DFT results

crystal & system & method & remark & kinetic energy retained by the reflected argon [eV] & E$_{out}$/E$_{in}$ for reflected Ar [%] \\
\hline
initially bare Cu(111), after adding 9.1 Cl per nm² & one impact of a neutral 35 eV Ar atom, incident along the normal, on a line that passes 0.84 Å from Cl 1.6 Å above the top and 0.17 Å from Cu 0.4 Å below the top, slab at 0 K & r2SCAN molecular dynamics & not checked against measurements; one trajectory, not a mean & 4.39 & 12.6 \\